| formula | case | theory | remark | C-O distance at the transition state (a bond that the reaction forms) [Å] | C-H distance at the transition state (a bond that the reaction forms) [Å] | O-H distance at the transition state (a bond that the reaction breaks) [Å] | C-C distance at the transition state (a bond that the reaction breaks) [Å] | lower bound on the transition state's imaginary frequency [cm-1] |
|---|---|---|---|---|---|---|---|---|
| H-terminated diamond(100)-(2×1), one H per dimer atom | etch step (*C)2(*CH)CH + H2O(g) → (*C)2CH(OH) + *CH2 (H2O breaking the C-C dimer bond), 1.01 nm² slab model | r2SCAN+rVV10 | the saddle may be that of another motion | 2.47 | 1.13 | 1.78 | 2.51 | 269 |